DFT results

Ti3Ag in P4/nmm by r2SCAN -> elastic constant C11 185 GPa, elastic constant C12 58.3 GPa, elastic constant C13 92.0 GPa, elastic constant C33 150 GPa, elastic constant C44 62.1 GPa, elastic constant C66 14.2 GPa
Ba2Mg4AgSn3 in P-4m2 by r2SCAN -> mean Bader charge on barium atoms 1.24 e, mean Bader charge on magnesium atoms 1.43 e, mean Bader charge on silver atoms -1.12 e, mean Bader charge on tin atoms -2.36 e